DFT results

[GGA-PBEsol] In₃Ni₄Si₃ (Pm): average distance from the In site to its 11 nearest neighbors = 2.816 Å